DFT results

Si [#227] (relaxed (111)[11-2] shear, constant hydrostatic P = 4 GPa, stress and strain measured from the pressurized state) was studied in r2SCAN meta-GGA, where its volume change (at 1.4% shear strain) equals 0.0 %, its volume change (at 3.5% shear strain) equals 0.0 %, its volume change (at 7% shear strain) equals -0.1 %, its volume change (at 10.5% shear strain) equals -0.3 %, its volume change (at 14% shear strain) equals -0.6 % and its volume change (at 17.5% shear strain) equals -1.1 %.
Within r2SCAN+rVV10 on rescaled PBEsol geometries, the solute Mn on the (110) surface of Mo [#229] (Mn terrace adatom, non-reconstructed (5 4 -1) slab, steps ∥ [1-11], 11.5 Å terraces, 8.1 Å of step per adatom) (remark: relaxed with another moment than this method's) is found to have a magnetic moment of Mn of 4.0 μB.
Within RPBE//rev-vdW-DF2, the reaction Me-amd* + O* → CH3NC(CH2)NCH3* + OH* on Ru(10-11) (Me-amd: N,N'-dimethylacetamidinate) (remark: the barrier may be too low, as DFT didn't follow the whole path) is found to have an activation barrier from the separately adsorbed reactants of 1.45 eV.
Within r2SCAN meta-GGA, Pca2₁ ZrO₂ with Lu on 12.5% and Ta on 12.5% of the cation sites (stress-free, Zr₂₄Lu₄Ta₄O₆₄ SQS supercell, one configuration) (remark: not checked against measurements) is found to have a calculated band gap (counting any defect levels) of 4.03 eV.
Within rev-vdW-DF2//r2SCAN+rVV10, the reaction Si(nPr)Cl3 → Si(nPr)Cl2* + Cl* (Si(nPr)Cl3 = trichloro(propyl)silane) on amorphous Al₂O₃ surface bearing 7.2 OH groups per nm² (1.11 nm² supercell) (remark: r2SCAN+rVV10 missed its lab check on barriers; includes a surface proton's move; one patch of a glass that a learned potential made; the slab has a lower form) is found to have an activation barrier (from the adsorbed state) of 0.79 eV.
the gas-phase reaction TeH(OEt) → TeH(OH) + C2H4 was studied in transition-state theory on CCSD(T)//PBE0-D3(BJ) (remark: not checked against measurements), where its log10 of the high-pressure rate constant in s⁻¹ (200 °C) equals -13.8, its log10 of the high-pressure rate constant in s⁻¹ (300 °C) equals -9.0 and its log10 of the high-pressure rate constant in s⁻¹ (400 °C) equals -5.6.
the Σ79 (10 7 3)[-111] symmetric tilt grain boundary in bcc W was studied in r2SCAN meta-GGA (remark: not checked against measurements), where its work of separation equals 4.84 J/m².
Within r2SCAN+rVV10, Ti-alloyed polar Pca2₁ Hf₀.₅Zr₀.₅O₂ with Ti on 12.5% of cation sites (σ = 0, Hf₁₄Zr₁₄Ti₄O₆₄ SQS (one configuration), homogeneous P reversal through Pbcm, O anions traversing the metal planes) is found to have a mean travel of the anions relative to the cations of 0.705 Å and an effective charge of an anion over its travel of -2.03 e.
Within harmonic transition-state theory on optB88-vdW//rev-vdW-DF2, the reaction Cu(Me-amd)* + H* → Cu* + HMe-amd* on Cu(111) (HMe-amd: N,N'-dimethylacetamidine, Me-amd: N,N'-dimethylacetamidinate) (remark: the same calculation in rev-vdW-DF2 missed its lab check on barriers; the saddle is only one stage's, and another may be higher; DFT didn't follow the whole path) is found to have a log10 of the forward rate constant in s⁻¹ (200 °C, per site at unit coverages) of 5.7, a log10 of the forward rate constant in s⁻¹ (300 °C, per site at unit coverages) of 7.1, a log10 of the forward rate constant in s⁻¹ (400 °C, per site at unit coverages) of 8.1 and a log10 of the backward rate constant in s⁻¹ (300 °C, per site at unit coverages) of 7.0.
the gas-phase dissociative electron attachment e⁻ + Si(OMe)3(OEt) → Si(OMe)3⁻ + OEt was studied in PBE0-D3(BJ)//ωB97X-D3(BJ) (remark: not checked against measurements; a structure keeps a stray imaginary mode), where its thermochemical threshold energy at 0 K equals 3.70 eV.
Within r2SCAN meta-GGA, an O atom (neighbours Zn at 2.05 Å (which has 5 O), Zn at 2.08 Å (4 O), In at 2.16 Å (5 O), In at 2.16 Å (5 O); 3.47 Å from the defect) at an O vacancy (charge +1; the missing O was bonded to 2 In and 2 Zn; nearest metals In at 1.8 Å, Zn at 1.8 Å, Zn at 2.4 Å, In at 2.4 Å and Zn at 3.7 Å) in amorphous indium gallium zinc oxide with an atomic ratio of In:Ga:Zn = 2:1:3 (remark: a learned potential made the glass; it may ionize in a larger cell; this form is never the stable one in HSE06) is found to have a net s spin on the atom (in its PAW sphere) of 0.005 electrons and a net p spin on the atom (in its PAW sphere) of 0.051 electrons.
anatase TiO2 with 2 Al for Ti and 2 Sb for Ti in 8 formula units (lowest arrangement found, stress-free, space group C2/m, the ideal anatase cell's axes a ≤ b) was studied in DFT (PBEsol) (remark: the same calculation in PBEsol on the r2SCAN+rVV10 structure missed its lab check), where its optical permittivity along a equals 5.22, its optical permittivity along b equals 5.11 and its optical permittivity along c equals 4.90.
gaseous CoOBr⁻ (quartet, anion of: bromooxocobalt) was studied in ωB97X-D3(BJ), where its Hirshfeld charge on the Co atom equals 0.02 e, its Hirshfeld charge on the O atom equals -0.58 e, its Hirshfeld charge on the Br atom equals -0.44 e, its Hirshfeld spin population on the Co atom equals 2.39, its Hirshfeld spin population on the O atom equals 0.55 and its Hirshfeld spin population on the Br atom equals 0.06.
gaseous GaHMe⁻ (anion of: hydrido(methyl)gallium) was studied in ωB97M-V//ωB97X-D3(BJ), where its ground-state spin multiplicity equals 1.
Within DFT-LDA, wurtzite Al0.67Sc0.33N with Ga on 8.33% of the cation sites ((0001) film at -3% biaxial strain, one quasi-random Al28Sc16Ga4N48 cell) (remark: the same calculation in r2SCAN+rVV10 missed its lab check) is found to have an optical permittivity perpendicular to c of 5.44 and an optical permittivity along c of 5.67.
Within PBEsol on r2SCAN geometries, Au on Si's site in CoSi2 [Fm-3m] (rich limits set by the pure elements or spontaneous vacancies, ignoring other compounds) (remark: not checked against measurements) is found to have a solution energy (Co-rich, Au from bulk Au) of 1.43 eV and a solution energy (Si-rich, Au from bulk Au) of 2.30 eV.